Formula & Space group & System & Functional & Remark & Result \\
\hline
InZr3CN & P-3m1 & V_{N}⁰, 36-atom supercell, elemental reference states & r2SCAN+D3(BJ)-ATM & - & ΔEf 3.79 eV \\
ordered CoIn0.2Al0.8 & P4/mmm & - & HSE & - & computed VBM–CBM gap 0.00 eV \\
KHO & P2_1/c & (010) slab, 3.9 Å thin film & HSE & - & computed VBM–CBM gap 4.31 eV \\
La2Au3Zn6 & P31m & - & BEEF-vdW & - & average DOS within approximately ±0.4 eV of the Fermi level 0.609 states/eV per atom \\
MgRh2Si & Fm-3m & (110) surface, 6.3 Å film & r²SCAN & - & WF 4.24 eV \\
HfLa2MgO6 & R-3 & (11-20) slab, 8.6 Å thin film & vdW-DF-C09 & - & ionization energy 5.66 eV \\
AlGa3NP3 & P3m1 & Ga_{i}⁰, 32-atom supercell, elemental reference states & GGA-PBEsol & - & ΔEf 1.70 eV \\
ordered Zr0.5Ti0.5Au3 & C2/m & V_{Au}⁰ (next to 8 Au, 3 Ti and 1 Zr), 32-atom supercell, elemental reference states & HSE & doubtful: it includes the strain energy of another functional's geometry & ΔEf 1.32 eV \\
MnMg3O4 & I4/mmm & (100) slab, 6.4 Å thin film & HSE & not the ground state & surface formation energy 0.85 J/m² \\
ZnCa4Sr3 & P4/mmm & (110) slab, 5.5 Å thin film & GGA-PBEsol & - & WF 2.64 eV \\
magnesium acetylide (MgC2) & P4_2/mnm & (100) slab, 7.8 Å thin film & GW (G0W0@r2SCAN) & - & computed VBM–CBM gap 5.13 eV \\
Ta2Rh2In & - & (001) film, about 8 Å thick (on the ordered crystal's own axes), with V for the outermost Ta & HSE & - & net spin moment 1.00 μB per atom \\
Ru5V3 & Pbam & Fe_{V} (8-fold site), 1 out of 12 & GGA-PBEsol & - & ΔE_sub 1.13 eV \\
GaAuSe2 & I-42m & (101) slab, 5.1 Å thin film & r²SCAN & - & electron affinity χ 3.96 eV \\
Cr2FeSe4 & C2/m & (110) slab, 6.8 Å thin film & r²SCAN & - & WF 4.90 eV \\
In2ZnLa3 & P4/mmm & - & BLYP & - & average DOS within approximately ±0.2 eV of the Fermi level 0.915 states/eV per atom \\